Q: What does r2SCAN+rVV10 give for a vacuum-separated ZrO2 (001) slab containing 6 cation layers and constructed from the monoclinic structure (space group P21/c) ((2×1) surface supercell, unpassivated, 1 La_Zr + 1 F_O per 54 Å², dopants in the top cation layer) (remark: not checked against measurements)?
A: The La incorporation energy from hexagonal La2O3 and HF with monoclinic ZrO2 and H2O formed is -2.590 eV per La and the change in the vacuum level difference across the slab relative to the undoped slab (surface closer to the dopants minus surface farther away) is -1.46 eV.